When V2WMn2 in R-3m, rhombohedral is calculated with MACE-MPA-0 (machine-learned potential), the C44 is 91.23 GPa, the Voigt-Reuss-Hill Poisson ratio ν_VRH is 0.319, the longitudinal acoustic velocity (polycrystalline average) is 5.770 km/s, the polycrystalline transverse sound velocity is 2.973 km/s and the θD^el is 421.0 K.

When Sn2TeS6 in P-31m, trigonal is calculated with r2SCAN+D3(BJ), the formation energy is -0.37 eV/atom.

When SrTl2P2 in P63/mmc is calculated with PBEsol, the G_Hill is 28.91 GPa, the Young's modulus (Voigt–Reuss–Hill average) is 72.15 GPa, the C11 is 89.76 GPa, the C12 is 25.54 GPa, the C13 is 27.98 GPa and the C33 is 86.26 GPa.

When LiFeI4 in P2/m, monoclinic (FM) is calculated with LAK, the maximum local spin moment is 3.818 μB.

We ran r²SCAN on L12 NbRu3 in Pm-3m, cubic (uniaxial strain ε = -1.2% along [110]) and found that its density is 11.36 g/cc, its average nearest-neighbor distance ⟨dNN⟩ is 2.707 angstrom, its shortest Nb nearest-neighbour distance is 2.707 angstrom, its first-shell Nb bond distance (max.) is 2.742 angstrom and its average Poisson strain is 0.367 %.

When WMo2Se4Te2 in P3m1, trigonal (uniaxial strain ε = +2.4% along [11-20]) is calculated with HSE06+D3, the electron effective mass m* is 0.56 m0.

We ran PET-OMAD-S (machine-learned potential) on indium orthovanadate in I41/a, tetragonal (+1.5% shear deformation between [100] and [001]) and found that its energy relative to the unstrained structure is 0.190 meV/atom and its shearing stress is 0.413 GPa.

When Ta5W2 in C2/m, monoclinic is calculated with MACE-MPA-0 (machine-learned potential), the volume per atom is 17.5 A^3/atom.

When CsRbMg2Bi2 in P4mm, tetragonal is calculated with PET-MAD-S 1.6 (machine-learned potential), the formation energy is -0.63 eV/atom.

We ran r2SCAN+SOC on Ce3Ni2B2N3 in I4/mmm, tetragonal and found that its theoretical energy gap is 0.00 eV.

We ran r2SCAN0 on Cu2CdSiTe4 in Ama2, orthorhombic and found that its theoretical min. direct gap is 2.070 eV.

We ran PBEsol on Fe3Cu in Pm-3m, cubic and found that its density is 8.826 g/cc, its average nearest-neighbor distance ⟨dNN⟩ is 2.486 angstrom, its lattice constant a is 3.516 angstrom and its Cu-site bond length averaged over the 8 nearest neighbours is 2.486 angstrom.

We ran HSE06 on indium(III) antimonide in Cmcm, orthorhombic ((100) plane strained biaxially by -1%) and found that its density of states N(E) averaged over approximately EF ± 0.4 eV is 0.320 states/eV per atom.

When MgLi2SiS4 in Aem2 is calculated with HSE06 (remark: doubtful: it includes the strain energy of another functional's geometry), the energy relative to the I-42m ordering is 162.9 meV/atom.

We ran r²SCAN on Nb2Co3NiSi6 in R3m, rhombohedral and found that its density of states N(E) averaged over approximately EF ± 0.4 eV is 0.345 states/eV per atom.

When titanium(IV) sulfide in Pa-3, cubic is calculated with rev-vdW-DF2, the K0 is 108 GPa. As measured, TiS2 (P-3m1) has a bulk modulus of 45.9 GPa.

We ran SOGGA on Ba3Sc2Cr2As2O5 in I4/mmm, tetragonal and found that its magnetic moment per atom is 0.00 Bohr magnetons per atom.

When BiSbTe3 in Cc, monoclinic is calculated with LDA, the volume per atom is 32.3 A^3/atom.

When Nb3Ta2Mo4 in P-3m1, trigonal is calculated with r²SCAN, the K0 is 223 GPa.

When Ir7In in Fm-3m, cubic is calculated with LDA, the volume per atom is 14.3 A^3/atom.

We ran rVV10 on C12H12Cl4AuN2 in P-1 (at 0.5 GPa) and found that its theoretical energy gap is 0.00 eV.

We ran MACE-MPA-0 (machine-learned potential) on ScRh2Ga in Cmcm, orthorhombic and found that its formation energy is -0.82 eV/atom.

We ran TASK on elemental selenium in C2/c, monoclinic (under 2 GPa) and found that its theoretical energy gap is 0.94 eV. Measurements on Se (grey selenium) at ambient pressure find a band gap of 1.8 eV (300 K).

When Sc2In3AlN6 in P3m1, trigonal (+3.6% (0001) biaxial strain, out-of-plane dimension fixed) is calculated with PET-MAD-S 1.6 (machine-learned potential), the energy relative to the unstrained structure is 43.61 meV/atom and the mean in-plane normal stress in the tension-positive convention is 15.67 GPa.